Within r2SCAN+U, Ni3Fe6TeO15 (R3) is found to have an energy of formation of -1.52 eV per atom.
Ba2LuO3(O2) (Pmn21) was studied in r²SCAN, where its density equals 6.48 g/cm³, its energy above competing phases equals 64 meV/atom and its cohesive energy equals 5.50 eV/atom.